First-principles data

crystal; symmetry; functional; remark; enthalpy of formation [eV per atom]
LaTiO3; C2/m; HSE; doubtful: it includes the strain energy of another functional's geometry; -3.33
Ta3Te4; P63/m; HSE; doubtful: it includes the strain energy of another functional's geometry; -0.42